First-principles data

[PBE] tetragonal FeTlAs (space group P4/mmm, #123): volume per atom = 22 Å³/atom
[r²SCAN+rVV10] tetragonal K2PdPb4 (space group I4/mcm, #140): volume per atom = 36 Å³/atom